Computed values

At the rev-vdW-DF2 level, Ir(C$_2$H$_4$)$_2$(acac) adsorbed on Ir(111) precovered with 6.2 CH$_3$ per nm² (1.61 nm² cell, acac: acetylacetonate) (remark: this method missed its lab check on clean surfaces; it may split as it lands; it binds differently on the clean surface) shows a coverage-induced change in adsorption energy from the clean surface (positive if weaker) of 1.76 eV.
According to rev-vdW-DF2, an ordered monolayer of the thiol C18H38S (R-SH → RS* + H*, R = octadecyl, H* on a surface anion) on adsorbate-free rutile-type GeO$_2$(110) (4.2 molecules/nm², 3 per cell) (remark: this kind of calculation missed its lab check; sensitive to the slab's thickness; such changes were mostly too negative; not every molecule is bonded to the surface; protons moved, so the layer isn't quite the equation's product) has a vacuum level shift ΔE$_{vac}$ on coating, excluding band bending of -1.53 eV.
At the r2SCAN ΔSCF on r2SCAN+rVV10 geometries level, an N atom (in C7H14HfN3; bonded to 2 C and Hf; accepting an H bond from N) of the adsorbed product of the step N-Hf(C5H5)(NMe2)2* + N2H4 → N-Hf(C5H5)(NMe2)(NHNH2)* + HNMe2 (earlier: HfCp(NMe2)3 binds at N-H and loses NMe2 as HNMe2) on Si$_3$N$_4$(0001) (β phase, NH$_2$: 6.0 nm⁻², NH: 6.0 nm⁻²) (θ = 0.67 nm⁻²) (remark: not checked against measurements; the product may have lower forms) shows a core-level N 1s binding-energy shift relative to N bonded to 2 C and Hf in gaseous HfCp(NMe2)3, a mean over 3 such atoms of -1.23 eV, a ground-state (initial-state) contribution to the N 1s binding-energy shift relative to N bonded to 2 C and Hf in gaseous HfCp(NMe2)3, averaged over 3 such atoms of -0.43 eV and a screening part of the nitrogen 1s chemical shift, ref. N bound to 2 C and Hf in gaseous (C5H5)Hf(NMe2)3, averaged over 3 such atoms of -0.80 eV.
According to LAK on r2SCAN geometries, carbon-doped GaSb (F-43m) with a dopant concentration of 5.5×10²⁰ atoms/cm³ (3.12% of the gallium replaced) (ordered neutral dopants, r2SCAN+rVV10 lattice parameters of the pristine host, spin-orbit coupling neglected) (remark: not checked against measurements) has a position of the L conduction-band minimum relative to E$_c$ before doping of 0.126 eV and a Δ-valley energy at 0.81 Γ–X relative to the CBM (undoped) of 0.455 eV.
At the DD-r2SCAN level, C on O's site in α-Al2O3 (R-3c) (net spin 1 μB at charge +5 and 0 μB at charge +4, in a metastable form at charge +4) (remark: it has rearranged away from the named sites; one charge is never the lowest (negative U); the same atoms are lower as another defect; an unsure charge correction) shows a transition level (+5/+4) above E$_v$ of 1.76 eV and a transition level (+5/+4) below E$_c$ of 8.39 eV.
At the binary-encounter-Bethe (BEB) theory on G0W0 levels//ωB97X-D3(BJ) level, gaseous Ni(CO)2(PMe3) (name: dicarbonyl(trimethylphosphine)nickel) (remark: not checked against measurements) shows a Maxwell-averaged electron ionisation rate coefficient ⟨σv⟩ at T$_e$ = 2 eV of 1.1e-15 m³/s, a Maxwell-averaged electron ionisation rate coefficient ⟨σv⟩ at T$_e$ = 3 eV of 6e-15 m³/s, a Maxwell-averaged electron ionisation rate coefficient ⟨σv⟩ at T$_e$ = 5 eV of 3.2e-14 m³/s and a Maxwell-averaged electron ionisation rate coefficient ⟨σv⟩ at T$_e$ = 10 eV of 1.6e-13 m³/s.
At the rev-vdW-DF2 level, Cu(C2H4) adsorbed on Al/Cu-terminated η2-CuAl(001) (axes b < c < a) (remark: this method missed its lab check) shows a formation energy referenced to solid Cu and gas-phase CH$_4$ and H$_2$ of 1.70 eV.
At the DFT-r2SCAN level, the magnesium–silicon complex (Mg$_{\mathrm{Ga}}$–Si$_{\mathrm{Ga}}$) in β-Ga$_2$O$_3$ (C2/m, No. 12) (charge 0, at a 6-fold site of Ga and a 4-fold site of Ga, C1 symmetry, local vibrational mode: the 2nd highest of 4, mainly a stretch of O-Si) shows a mode kinetic energy fraction on O at 1.65 Å from the defect's Si of 0.41, a mode kinetic energy fraction on the defect Si of 0.36 and a mode kinetic energy fraction on O at 1.66 Å from the defect's Si of 0.09.
According to DFT-r2SCAN, an O atom (bonded to 3 Ga at 1.82 to 2.19 Å) in a-Ga-Zn-O (cation ratio Ga:Zn = 2:1) (no defects, quench #4) (remark: such values missed their lab check; a learned potential made the glass) has a ¹⁷O C_Q of 5.60 MHz and a η (EFG) of 0.27.
At the r2SCAN-D4/SMD//B3LYP-D4 level, Sn–O bond cleavage in Sn(OH)$_3$-OSn(OH)$_3$ (a cluster model of SnO$_2$) by H$_3$PO$_4$ in aqueous solution (extra explicit waters: 2, etchant: 1 M, path: new group binds to the metal first) (remark: this method missed its lab check; rough, as its top isn't a saddle; the metal has fewer neighbors than in many solids, so may react far more easily than its film; the metal may hold too few waters; ωB97M-V's barriers on metals are below measured ones; forms with a further bridge, which can be much lower, were left out) shows a Gibbs free energy of activation ΔG‡ at 25 °C for the greatest climb from the reactants or any previously reached minimum of 53.0 kJ/mol and a log10 k (Eyring, per bond, k in s⁻¹, 25 °C, 1 M etchant) of 3.5.
At the BEEF-vdW on rescaled rev-vdW-DF2 geometries level, N-terminated ε-TaN(10$\bar{1}$1) with In in place of one N atom in the top plane (In displaced from the lattice site after relaxation) (remark: the same calculation in rev-vdW-DF2 missed its lab check on pure metals; metastable, as the impurity lies lower away from the site) shows an E$_f$(In_N), In reference InH$_3$(g) − 3/2 H$_2$, removed N to NH$_3$(g) − 3/2 H$_2$ of -0.34 eV.
According to ωB97X-V, the product complex for the gas-phase ligand-exchange reaction WOF$_4$ + Ga(CH$_3$)$_3$ → WO(CH$_3$)F$_3$ + Ga(CH$_3$)$_2$F (singlet state) has a r_Ga–F (bond formed during the reaction) of 1.94 angstrom and a MBO of the Ga–F bond that forms in the reaction of 0.49.
At the DFT-HSE06 level, interstitial O near the interface of SiO2 on the polar faces of GaN (5.1 Å into the GaN from interface 2, the N face, (000-1), of GaN against SiO2, bonded to 4 Ga at charge +2, bonded to 3 Ga at charge -2) (remark: one site in one model) shows a total spin magnetic moment (q = -2) of 0.00 Bohr magnetons, a shortest bond length of the O atom, to Ga, charge state -2 of 1.870 angstrom and an IAO atomic charge of O for the defect in charge state -2 of -0.84 e.
According to DFT-HSE06, the magnesium–sulfur complex (Mg$_{\mathrm{Si}}$–S$_{\mathrm{O}}$) in low quartz (SiO$_2$) (charge -1, spin 1/2, about C1 symmetry, nucleus: O with 2 Si at 1.61 Å, 3.04 Å from the atom with the most spin) has a ¹⁷O Fermi contact term of -4.23 MHz, a ¹⁷O dipolar hyperfine coupling T (A∥ = a$_{iso}$ + 2T) of -4.02 MHz, a ¹⁷O NQCC of -5.35 MHz, a quadrupole asymmetry parameter of 0.23, a spin density integrated over the atom's Voronoi cell of 0.023 electrons and a s-orbital spin population in the atom's PAW sphere of 0.001 electrons.
According to LAK, F on O's site in a stack of monoclinic HfO$_2$(010) between TiN(001) electrodes with 3.7 more O per nm² (in m-HfO$_2$, 4.7 Å from the outermost atomic plane of the electrode at interface 1, coordinated by 3 Hf, 9.4×10¹³ cm⁻²) (remark: one site in one model; the charge is unsure) has a charge state at the electrode Fermi level of 1 e.
At the PBE0-D3(BJ)/SMD//B3LYP-D4 with no outer waters and a literature proton hydration energy level, the aqueous deprotonation reaction [Cd(C$_2$H$_7$O$_7$P$_2$)(H$_2$O)$_4$]⁺ → [Cd(C$_2$H$_6$O$_7$P$_2$)(H$_2$O)$_4$] + H⁺ (ligand, in any protonation state: 1-hydroxyethane-1,1-diphosphonate) (remark: the same calculation in ωB97M-V/SMD missed its lab check; the method's mean absolute error on like measurements is 4.1 log units) shows a pK_a at 25 °C of -1.7.
According to ωB97M-V/C-PCM//B3LYP-D4, the reaction of H$_3$O⁺(aq) with the ZrO$_2$ model cluster Zr(OH)$_3$-OZr(OH)$_3$ that hydrolyzes the Zr–O bond (6 additional explicit water molecules, 1 M etchant, hydrolysis) (remark: this method missed its lab check; the change with temperature is unreliable; the metal has fewer neighbors than in many solids, so may react far more easily than its film; the metal may hold too few waters; ωB97M-V's barriers on metals are below measured ones; forms with a further bridge, which can be much lower, were left out) has a log10 k (Eyring, per bond, k in s⁻¹, 80 °C, 1 M etchant) of 2.2 and a log10 k (Eyring, per bond, k in s⁻¹, 160 °C, 1 M etchant) of 4.2.
According to DFT-r2SCAN, an In atom (bonded to 6 O at 2.11 to 2.30 Å) in amorphous InGaZnO_x (In/Ga/Zn molar ratio 3/1/1) (no defects, quench #7) (remark: such values missed their lab check, which had only other elements; a learned potential made the glass) has a ¹¹⁵In quadrupole coupling C_Q (eQV_zz/h) of 185 MHz and a η (EFG) of 0.65.
According to ωB97M-V/SMD//B3LYP-D4, the NH$_3$-assisted reaction of H2O with Si(SiH$_3$)$_2$(OH)-H (Si cluster model) that breaks the Si–H bond in aqueous solution (associative alternative to the lowest reaction path identified, at 1 M etchant with 3 more explicit waters) (remark: this method missed its lab check) has a Gibbs free energy of activation ΔG‡ at 25 °C for the greatest climb from the reactants or any previously reached minimum of 74.7 kJ/mol.
At the PBEsol ΔSCF on r2SCAN+rVV10 geometries level, an F atom (bonded to Si; 0.1 Å above the adsorbate-free surface's top heavy atom; one of 3 alike) of intact adsorbed SiF4 on silicon (100) surface (2×1) whose dimers each carry one hydrogen atom and one NH$_2$ group, with all the groups on the same side of the row (θ = 0.85 nm⁻²) (remark: not checked against measurements) shows a ΔBE(F 1s) vs. F bonded to Si in SiF$_4$(g) of -3.90 eV.
According to r2SCAN ΔSCF, a Ga atom (with a share of the trapped electrons; neighbours O at 1.90, 1.96 and 1.97 Å; nearest metal Zn at 2.38 Å; 2.71 Å from the defect) at an O vacancy holding one H (charge -1; as H on metal; the missing O was bonded to 1 Ga and 2 Zn; nearest metals Zn at 1.3 Å, Zn at 2.0 Å, Ga at 2.7 Å, Ga at 3.2 Å and Ga at 3.4 Å) in a-Ga-Zn-O (cation ratio Ga:Zn = 1:2) (remark: not checked against measurements; a learned potential made the glass; metals trap two of the electrons, and in HSE06 such forms are almost never as stable as charge +1; without the cell's charged background, about 0.2 eV higher per unit of positive charge) has a ΔBE(Ga 2p) relative to the Ga mean in the defect-free film of -0.54 eV.
At the r2SCAN on r2SCAN+rVV10 geometries level, a Hf atom (bonded to 4 N, and to 2 Pd of the surface) of intact adsorbed Hf(NMe2)4 on pristine Pd(111) (θ = 0.95 nm⁻²) shows a Bader charge on Hf in the ground state of 2.28 e, a net Bader charge of the core-ionized hafnium atom, core-hole charge included of 2.17 e and a Bader electrons gained by the adsorbate upon core-hole creation (overestimates the charge transfer) of 0.89.
At the HISS level, substitutional nitrogen on the oxygen site (N$_{\mathrm{O}}$) in ordered Hf$_{0.5}$Zr$_{0.5}$O$_2$ (Pc, No. 7) (at an O site coordinated by 2 Hf and 2 Zr (mean distance 2.19 Å), magnetic moment 0 μB in charge state +7 and 1 μB in charge state +6, metastable configuration in charge state +6) (remark: it has rearranged away from the named sites; one charge is never the lowest (negative U); an unsure charge correction; a lower structure may be missing) shows a generalized coordinate change ΔQ, charge states +7/+6 of 2.56 amu^½ Å and a maximum atomic displacement between charge states +7 and +6 of 0.24 angstrom.
According to r2SCAN+rVV10, the reaction Nb-O + H2 → Nb-H + H-O of one molecule with one Nb-O bond in Nb$_2$O$_5$ glass (attack at Nb 5-fold coordinated by O, leaving O 2-fold coordinated by Nb with a 99° bond angle, one 1.88 Å bond chosen for low TS and product energies) (remark: a learned potential made the glass) has a zero-point correction ΔE$_{ZPE}$ for the intact molecule adjacent to the bond before reaction (vs. isolated molecule and pristine glass) of 0.21 eV.